DFT results

compound	space group	method	result
MgCd4ZnO6	Cm, no. 8	DFT (PBE)	energy relative to the composition-weighted average of Mg5ZnO6 and Cd5ZnO6 in their C2/m forms 26.02 meV/atom
Mg3Cd2ZnO6	C2/m	DFT (PBE)	energy relative to the composition-weighted average of Mg5ZnO6 and Cd5ZnO6 in their C2/m forms 45.63 meV/atom; orientationally averaged effective hole mass (harmonic average) 1.481 m₀